First-principles data

r2SCAN meta-GGA gives Sb in place of Si at the interface of SiO2 on Si(001), graded model (0.84×10¹⁴ per cm²) (remark: a nearly equal site gives another shift; includes band bending; an idealized interface; this method failed its lab check) a dopant-induced potential step at the SiO2/Si interface (positive when SiO2 bands rise relative to Si) of -0.34 eV. r2SCAN meta-GGA predicts that La substituting for Si at the Si(111)/SiO2 interface (abrupt model) (1.95×10¹⁴ per cm²) (remark: includes band bending; a lone dopant may differ; an idealized interface; this method failed its lab check) has a dopant-induced potential step at the SiO2/Si interface (positive when SiO2 bands rise relative to Si) of 0.31 eV. r2SCAN meta-GGA gives interfacial Ga_Si in the graded model of SiO2 on Si(111) (0.49×10¹⁴ per cm²) (remark: includes band bending; an idealized interface; this method failed its lab check) a dopant-induced potential step at the SiO2/Si interface (positive when SiO2 bands rise relative to Si) of 0.15 eV. r2SCAN meta-GGA predicts that In replacing Si at the interface between Si(001) and SiO2, model with interface roughness (1.69×10¹⁴ per cm²) (remark: includes band bending; an idealized interface; this method failed its lab check) has a dopant-induced potential step at the SiO2/Si interface (positive when SiO2 bands rise relative to Si) of 0.10 eV. r2SCAN meta-GGA predicts that interstitial potassium at a rough SiO2/Si(001) interface (1.69×10¹⁴ per cm²) (remark: a nearly equal site gives another shift; includes band bending; a lone dopant may differ; an idealized interface; this method failed its lab check) has a dopant-induced potential step at the SiO2/Si interface (positive when SiO2 bands rise relative to Si) of -2.82 eV. HSE06 hybrid DFT predicts that In in place of Ge at the interface of GeO2 on Ge(001) (1.55×10¹⁴ per cm²) (remark: a nearly equal site gives another shift; includes band bending; a lone dopant may differ; an idealized interface; this method failed its lab check) has a dopant-induced potential step at the GeO2/Ge interface (positive when GeO2 bands rise relative to Ge) of 0.10 eV. r2SCAN meta-GGA predicts that Na_i at the SiO2/Si0.75Ge0.25(001) heterointerface (0.83×10¹⁴ per cm²) (remark: includes band bending; an idealized interface; this method failed its lab check) has an electron potential energy step due to the dopant, SiO2 side minus Si0.75Ge0.25 side of -1.41 eV. r2SCAN meta-GGA predicts that substitutional Al on the Ge site at the GeO2/Ge(111) interface (1.79×10¹⁴ per cm²) (remark: a nearly equal site gives another shift; includes band bending; an idealized interface; this method failed its lab check) has a dopant-induced potential step at the GeO2/Ge interface (positive when GeO2 bands rise relative to Ge) of 1.43 eV.